Computed values

We ran hybrid DFT (HSE06) on Be(SCN)2 (space group P-4m2) and found that its theoretical band gap is 2.38 eV.
When diarsenic triselenide (As2Se3) (space group C2/m) is calculated with hybrid DFT (HSE06), the theoretical band gap is 1.08 eV. When As2Se3 (amorphous) is measured, the optical gap is 1.8 eV (bulk glass).
We ran r2SCAN+rVV10 on gallium ruthenium oxide (Ga2RuO7) (space group P-1) and found that its theoretical band gap is 0.45 eV.
When Hf3Nb2Ge3 (space group P63/mcm) is calculated with DFT (r2SCAN), the theoretical band gap is 0.00 eV.
When NiCuCd2Zn2 intermetallic (space group Amm2) is calculated with hybrid DFT (HSE06), the theoretical band gap is 0.00 eV.
When RuWO4N (space group Cmmm) is calculated with r2SCAN+rVV10, the theoretical band gap is 0.00 eV.
When Heusler Cu2TiAl is calculated with DFT (r2SCAN), the theoretical band gap is 0.00 eV.
We ran hybrid DFT (HSE06) on Cu3GeO4 (space group C2/m) and found that its theoretical band gap is 2.14 eV.
When HfSnWSe6 (space group P2) is calculated with r2SCAN+rVV10, the theoretical band gap is 0.00 eV.
When MgRu2Sb (space group Fm-3m) is calculated with r2SCAN+rVV10, the theoretical band gap is 0.00 eV.
We ran DFT (r2SCAN) on strontium iridium oxide (Sr3IrO5) (space group Immm) and found that its theoretical band gap is 0.33 eV.
We ran hybrid DFT (HSE06) on cesium barium iodide (Cs4BaI6) (space group R-3c) and found that its theoretical band gap is 4.83 eV.